We ran B2GP-PLYP-D3(BJ)//ωB97X-D3(BJ) on gaseous CoCl2(NH2)⁺ (sextet, cation of: amidodichlorocobalt) (remark: the doublet is spin-contaminated, so the true gap may differ much) and found that its doublet energy relative to the sextet without ZPE or thermal corrections is 0.46 eV.

When gaseous MoF(OH)⁻ (sextet, anion of: fluoro(hydroxo)molybdenum) is calculated with r²SCAN-D4//ωB97X-D3(BJ) (remark: the doublet is spin-contaminated, so the true gap may differ much; a ground state's spin is unsure), the doublet energy relative to the sextet without ZPE or thermal corrections is 0.59 eV.